Calculated properties

We ran r2SCAN+rVV10 on TlLuTe₂ in R-3m and found that its ρ is 7.94 g cm⁻³, its energy above the lowest-energy combination of other phases is -51 meV per atom and its cohesive energy (E_coh) is 4.12 eV per atom. Measurements on TlLuTe2 (R-3m) find a density of 7.73 g/cm³ (α-NaFeO2 type, X-ray density).

We ran r2SCAN+rVV10 on ZrRhSb in F-43m and found that its ρ is 8.48 g cm⁻³, its energy above the lowest-energy combination of other phases is -296 meV per atom and its cohesive energy (E_coh) is 6.00 eV per atom.